Formula & Space group & Method & Remark & Result \\
\hline
Ba$_{3}$P$_{14}$ & P2$_{1}$/c & r²SCAN+SOC & - & thermopower of the undoped material at 900 K assuming DOS-proportional scattering -775 uV/K \\
MoS$_{2}$ & P6$_{3}$/mmc & HSE06+SOC & - & thermopower of the undoped material at 900 K assuming DOS-proportional scattering 445 uV/K \\
La$_{2}$AuP$_{2}$O & C2/m & HSE06+SOC & - & thermopower of the undoped material at 600 K assuming DOS-proportional scattering 57 uV/K \\
BiSb$_{3}$Te$_{3}$S$_{3}$ & Cm & HSE06+SOC & - & thermopower of the undoped material at 300 K assuming DOS-proportional scattering -45 uV/K \\
Rh$_{2}$UO$_{6}$ & P4$_{2}$/mnm & HSE06+SOC & The electrons are so heavy that they may hop rather than move in bands, which the calculation assumes & thermopower of the undoped material at 900 K assuming DOS-proportional scattering 1027 uV/K \\
Ba1 Ca1 Mg1 Sb2 & Cmc2$_{1}$ & HSE06+SOC & - & thermopower of the undoped material at 300 K assuming DOS-proportional scattering 137 uV/K; thermopower of the undoped material at 600 K assuming DOS-proportional scattering -1 uV/K; thermopower of the undoped material at 900 K assuming DOS-proportional scattering -48 uV/K \\
Si$_{2}$BAs & I$\bar{4}$2d & HSE06+SOC & - & thermopower of the undoped material at 300 K assuming DOS-proportional scattering 56 uV/K \\
BiScS$_{3}$ & P2$_{1}$/m & HSE06+SOC & - & thermopower of the undoped material at 600 K assuming DOS-proportional scattering 157 uV/K \\